Simulation summary

Crystal; System; Theory; Remark; Result
amorphous-phase InGaZnO₄; "In atom (bonded to 5 O; 2.69 Å from the defect) at interstitial H (charge +1; as a hydroxyl; nearest metals Ga at 2.5 Å, In at 2.7 Å, In at 2.8 Å, Ga at 3.1 Å and In at 3.1 Å)"; LAK on r2SCAN geometries; "such values missed their lab check, which had only other elements; a learned potential made the glass"; nuclear quadrupole interaction constant C_Q(¹¹⁵In) -148 MHz
amorphous In2O3; "In atom (bonded to 5 O; 2.94 Å from the defect) at an O vacancy (charge +2; the missing O was bonded to 3 In; nearest metals In at 2.5 Å, In at 2.7 Å, In at 2.8 Å, In at 2.9 Å and In at 3.6 Å)"; HSE06 on r2SCAN geometries; "such values missed their lab check, which had only other elements; a learned potential made the glass"; nuclear quadrupole interaction constant C_Q(¹¹⁵In) 199 MHz
a-In-Ga-O (cation ratio In:Ga = 3:1); "In atom (bonded to 5 O; 2.70 Å from the defect) at interstitial H (charge -1; as a hydroxyl; nearest metals In at 2.7 Å, In at 2.7 Å, In at 2.7 Å, In at 2.8 Å and In at 2.9 Å)"; DFT-r2SCAN; "such values missed their lab check, which had only other elements; a learned potential made the glass; it may ionize in a larger cell; metals trap two of the electrons, and in HSE06 such forms are almost never as stable as charge +1"; "nuclear quadrupole interaction constant C_Q(¹¹⁵In) -334 MHz; ηQ 0.84"